Simulation summary

We ran LDA on substitutional arsenic on the tin site (AsSn) in SnGe₅ in Cm (1 in 6) (remark: doubtful: it includes the strain energy of another functional's geometry) and found that its energy of substitution is 0.41 eV.
We ran r²SCAN on substitutional tin on the germanium site (SnGe) in Y₂CdGe₂ in P4/mbm (1 in 12) and found that its cell length a is 7.340 angstrom, its c-axis length is 4.214 angstrom, its mean nearest-neighbor distance dNN of the dopant site is 2.631 angstrom and its ΔV_atom/V_atom is 1.516 %.